Compound  Symmetry  System  Functional  Remark  Result  experimental value
Sb3Se2  R-3m  -  r2SCAN  -  electronic DOS in a window of about ±0.2 eV centered on the Fermi energy 0.589 states/eV per atom  -
CdMoN₂  P6₃/mmc  -  LDA  -  electronic DOS in a window of about ±0.2 eV centered on the Fermi energy 0.132 states/eV per atom  -
Ti₂Ge  P6̄2m  -  rVV10  -  electronic DOS in a window of about ±0.2 eV centered on the Fermi energy 0.618 states/eV per atom  -
MnFe₂Ni  P4/mmm  2.5 GPa  PBEsol  doubtful  electronic DOS in a window of about ±0.2 eV centered on the Fermi energy 0.958 states/eV per atom; mean Fermi velocity ⟨vF⟩ 2.002 10⁵ m/s; electron spin polarization in an energy window around EF -61.14 %; maximum atom-resolved spin moment 2.557 μB  -
Ge₈SiC  Imm2  -  vdW-DF-C09  -  electronic DOS in a window of about ±0.2 eV centered on the Fermi energy 0.101 states/eV per atom  -
InScB₂Sb₄  I4̄2m  -  rVV10  -  electronic DOS in a window of about ±0.2 eV centered on the Fermi energy 0.155 states/eV per atom  -
V₃In  Cmmm  -  HSE06  -  electronic DOS in a window of about ±0.2 eV centered on the Fermi energy 0.812 states/eV per atom; mean Fermi velocity ⟨vF⟩ 3.394 10⁵ m/s  -
TaRhIr₂  P4/mmm  -  PBEsol  -  electronic DOS in a window of about ±0.2 eV centered on the Fermi energy 0.392 states/eV per atom; mean Fermi velocity ⟨vF⟩ 6.096 10⁵ m/s; Voigt–Reuss–Hill shear modulus 207.6 GPa; Young's modulus (Voigt–Reuss–Hill average) 516.3 GPa; elastic constant C11 546.0 GPa; elastic constant C12 217.8 GPa  -
NbIr  P2/m  -  r2SCAN  -  electronic DOS in a window of about ±0.2 eV centered on the Fermi energy 0.945 states/eV per atom  -
HfZn₂Sb  I4̄m2  -  M06-SX  -  electronic DOS in a window of about ±0.2 eV centered on the Fermi energy 0.236 states/eV per atom; mean Fermi velocity ⟨vF⟩ 7.690 10⁵ m/s  -
HfTaGe  Fmmm  -  WC  -  electronic DOS in a window of about ±0.2 eV centered on the Fermi energy 0.536 states/eV per atom  -
RuPdSi  F4̄3m  -  SOGGA  -  electronic DOS in a window of about ±0.2 eV centered on the Fermi energy 0.682 states/eV per atom; mean Fermi velocity ⟨vF⟩ 5.195 10⁵ m/s; Voigt–Reuss–Hill shear modulus 70.06 GPa; Young's modulus (Voigt–Reuss–Hill average) 190.1 GPa; elastic constant C11 398.6 GPa; elastic constant C12 131.9 GPa  -
TaSi₂  Cmcm  -  PBEsol  -  electronic DOS in a window of about ±0.2 eV centered on the Fermi energy 0.424 states/eV per atom; direction-averaged ωp 4.675 eV; orientation-averaged ρλ product 12.77 10⁻¹⁶ Ω m²  TaSi2 (P6222): plasma energy = 3.45 eV (optical)
ZrVC  C2/m  -  vdW-DF3-opt1  -  electronic DOS in a window of about ±0.2 eV centered on the Fermi energy 0.729 states/eV per atom  -
Hf₂CuGa  Fm3̄m  -  PBEsol  -  electronic DOS in a window of about ±0.2 eV centered on the Fermi energy 0.316 states/eV per atom; direction-averaged ωp 2.315 eV; orientation-averaged ρλ product 34.45 10⁻¹⁶ Ω m²  -
RuTiAl  I4mm  +4.5% shear, axes [110] and [001]  PBEsol+SOC  -  electronic DOS in a window of about ±0.2 eV centered on the Fermi energy 0.969 states/eV per atom; maximum atom-resolved spin moment 0.418 μB; largest orbital moment magnitude on any atom 0.004 μB  -